Calculated properties

* rhombohedral LaAlO3 (R-3c), Ca on La's site next to interstitial H, charge 0, C1 symmetry, local vibrational mode: the 2nd highest of 3, a bend or wag of H across its bond to O: r2SCAN vibrational frequency in the harmonic approximation 1110 cm^-1
* amorphous form of In2O3, In atom (bonded to 5 O at 2.07 to 2.20 Å), defect-free, melt-quenched sample 5: LAK on r2SCAN geometries (remark: such values missed their lab check, which had only other elements; a learned potential made the glass) ¹¹⁵In quadrupolar coupling constant C_Q 182 MHz
* Ag (Fm-3m), freestanding 0.71 nm (111) film, 3-atomic-layer slab, ordered O adsorption on the top side at a coverage of 6.9 × 10¹⁴ atoms/cm², conduction along [10-1] at 300 K: PBEsol on rescaled r2SCAN geometries (remark: not checked against measurements) ballistic conductance per width G/W at -0.2 eV relative to the Fermi level 4.42 G₀/nm, ballistic conductance per width G/W at -0.1 eV relative to the Fermi level 4.80 G₀/nm, ballistic conductance per width G/W at +0.1 eV relative to the Fermi level 4.88 G₀/nm, ballistic conductance per width G/W at +0.2 eV relative to the Fermi level 4.86 G₀/nm
* amorphous InGaZnO_x (In/Ga/Zn molar ratio 1/3/2), Zn atom (with a share of the trapped electrons; neighbours O at 1.96, 2.02 and 2.10 Å; nearest metal Zn at 2.48 Å; 1.66 Å from the defect) at an O vacancy with one H 2.6 Å away (charge -1; as H on metal; the missing O was bonded to 1 Ga and 3 Zn; the metals nearest to the vacant site are Ga at 1.5 Å, Zn at 1.7 Å, Zn at 1.8 Å, Zn at 3.0 Å and Ga at 3.3 Å): r2SCAN (remark: a learned potential made the glass; metals trap two of the electrons, and in HSE06 such forms are almost never as stable as charge +1) gain ΔN_s in sphere-integrated s-state occupation, referenced to the same atom in the defect-free system 0.06